| crystal | space group | system | method | remark | result |
|---|---|---|---|---|---|
| Fe2CoNi2 | R-3m, no. 166 | - | BEEF-vdW | doubtful: it includes the strain energy of another functional's geometry | formation energy 0.02 eV/atom |
| CoMg3In | P4/mmm, no. 123 | - | rVV10 | doubtful: the cell and its end members may not have kept one structure | energy of mixing from CoIn4 and CoMg4 in the Pm-3m structure -38.15 meV/atom |
| SrCu2O2 | Fddd, no. 70 | Ga_Cu, 1 in 12 | r²SCAN | - | lattice constant a 7.994 Å; lattice constant b 7.912 Å; lattice constant c 9.573 Å; mean distance from the doped site to its 2 nearest neighbours 1.948 Å; change in volume per atom 3.028 % |
| Na2AgBi3ZrS8 | C2/m | - | GGA-PBEsol | - | calculated band gap 0.88 eV |
| TiCu2Al(10-10) surface | P63/mmc, no. 194 | 10.6 Å film | HSE | - | work function 3.70 eV |
| BaIrPdIn2 | P4/nmm, no. 129 | - | rMS-RPBEl | - | density of states within about 0.4 eV of the Fermi level 0.545 states/eV per atom |
| CmPd3 | Pm-3m, no. 221 | - | GGA-PBEsol | - | lattice constant a 4.089 Å |
| V4CP2N | P-3m1 | S substituting for N, 1 in 4 | TM | doubtful: it includes the strain energy of another functional's geometry | substitution energy 1.30 eV |
| Fe5Pt2Pd2Ni | P4mm | (110) surface, 5.6 Å film | r²SCAN | - | net magnetic moment 1.85 μB/atom |
| ZnIn2GeN4(100) surface | I-42m, no. 121 | 7.1 Å film | r2SCAN+D3(BJ)-ATM | doubtful: it includes the strain energy of another functional's geometry | surface energy 2.74 J/m2 |
| SrSn2Te3 | P-3m1, no. 164 | - | optB88-vdW | - | calculated widest gap near the Fermi level 0.751 eV; calculated gap between filled and empty levels 0.751 eV |
| TaMoS4 | R3m | neutral H interstitial, 24-atom cell, from the pure elements | MS0 | doubtful: it includes the strain energy of another functional's geometry | formation energy -0.47 eV |
| CdHg2SeTe2(100) surface | Imm2, no. 44 | 6.8 Å film | LDA | - | electron affinity 4.44 eV |
| Hf3S4SeTe | Cm, no. 8 | P_Se, 1 in 4 | r2SCAN+D3(BJ) | - | lattice constant a 19.30 Å; lattice constant b 3.658 Å; lattice constant c 6.248 Å; mean distance from the doped site to its 3 nearest neighbours 2.510 Å; change in volume per atom -0.456 % |
| Zr3Ti3GaSb2 | P-62m, no. 189 | Pb_Sb, 1 in 6 | PET-OMAD-S (machine-learned potential) | - | substitution energy 1.40 eV |
| Co4Pt5 | I4/mmm, no. 139 | Au_Pt (next to 8 Co and 4 Pt), 1 in 15 | r²SCAN | - | density of states within about 0.4 eV of the Fermi level 0.728 states/eV per atom; spin polarisation near the Fermi level -55.04 %; largest spin moment on one atom 2.159 μB |